Calculated properties

According to r²SCAN, magnesium difluoride (Pnma, #62) has a net spin moment of 0.00 Bohr magnetons per atom.
At the r²SCAN level, ordered Cs0.5Li0.5H (Cmce, #64) shows a net spin moment of 0.00 Bohr magnetons per atom.
According to r2SCAN+rVV10, GaZrSe (Pnma, #62) has a net spin moment of 0.00 Bohr magnetons per atom.
At the r²SCAN level, C15 MgCu2 shows a net spin moment of 0.00 Bohr magnetons per atom.
At the r2SCAN+rVV10 level, Nb5Te2S2 (C2/m, #12) shows a net spin moment of 0.00 Bohr magnetons per atom.
According to r²SCAN, KLi5Nb6O12 (P-3m1, #164) has a net spin moment of 0.00 Bohr magnetons per atom.
At the r²SCAN level, 2H-AuAlO2 (P6_3/mmc, #194) shows a net spin moment of 0.00 Bohr magnetons per atom.
At the r²SCAN level, Li2SeO4·H2O (P2_1, #4) shows a net spin moment of 0.00 Bohr magnetons per atom.
At the GGA-PBEsol level, Pt3Zn (P2/m, #10) shows a net spin moment of 0.00 Bohr magnetons per atom.
At the r²SCAN level, RbLa2H2S2 (P-3m1, #164) shows a net spin moment of 0.00 Bohr magnetons per atom.
According to r2SCAN+rVV10, PdSiI4 (I-4) has a net spin moment of 0.00 Bohr magnetons per atom.
According to r2SCAN+rVV10, K3Cu3SeS2 (Cmcm, #63) has a net spin moment of 0.00 Bohr magnetons per atom.
At the r2SCAN+rVV10 level, MgAu2I4 (I4_1/a, #88) shows a net spin moment of 0.00 Bohr magnetons per atom.
According to r2SCAN+rVV10, PbZrSi2O8 (I-4, #82) has a net spin moment of 0.00 Bohr magnetons per atom.
At the r2SCAN+rVV10 level, LiAlGeSe4 (I222, #23) shows a net spin moment of 0.00 Bohr magnetons per atom.
According to r²SCAN, ThRhGe (Cmcm, #63) has a net spin moment of 0.00 Bohr magnetons per atom.
At the r²SCAN level, Hf2Pt5Au (P-62m, #189) shows a net spin moment of 0.00 Bohr magnetons per atom.
At the r²SCAN level, Mg2Rh2PdSn4 (P3m1, #156) shows a net spin moment of 0.00 Bohr magnetons per atom.
According to r²SCAN, LiCuO2 (I4_1/amd, #141) has a net spin moment of 0.00 Bohr magnetons per atom.
According to r²SCAN, RbAgH2 (I-42d) has a net spin moment of 0.00 Bohr magnetons per atom.
According to vdW-DF-cx, NbTe2I2 (C2/m) has a net spin moment of 0.00 Bohr magnetons per atom.
At the r²SCAN level, YCuSe2 (P2/m, #10) shows a net spin moment of 0.00 Bohr magnetons per atom.
At the r²SCAN level, Li5SiN3 (C2/m, #12) shows a net spin moment of 0.00 Bohr magnetons per atom.
At the r²SCAN level, YAgTe2 (P-421m) shows a net spin moment of 0.00 Bohr magnetons per atom.
At the r²SCAN level, Na3Si5B3O16 (P6_3, #173) shows a net spin moment of 0.00 Bohr magnetons per atom.
According to r2SCAN+rVV10, Cs3TaS4 (I-43m, #217) has a net spin moment of 0.00 Bohr magnetons per atom.
According to r²SCAN, Rb2Pt3CdTl4 (P6/mmm, #191) has a net spin moment of 0.00 Bohr magnetons per atom.
At the r2SCAN+rVV10 level, CeThN3H (P3m1, #156) shows a net spin moment of 0.00 Bohr magnetons per atom.
According to r2SCAN+rVV10, Pa2Mo (I4/mcm) has a net spin moment of 0.00 Bohr magnetons per atom.
According to r²SCAN, CrTi6S8 (Pm) (remark: the magnetic order is undecided) has a net spin moment of 0.02 Bohr magnetons per atom.
According to optB86b-vdW, TeSeI2 (R3m, #160) has a net spin moment of 0.00 Bohr magnetons per atom.
According to r2SCAN+rVV10, Sr(H2PO2)2 (C2/c) has a net spin moment of 0.00 Bohr magnetons per atom.